DFT results

compound	space group	method	E_hull [meV per atom]	E_coh [eV atom⁻¹]	volumetric mass density [g/cm³]
C8N2F4	P2_12_12_1, no. 19	r2SCAN+rVV10	406	5.67	1.89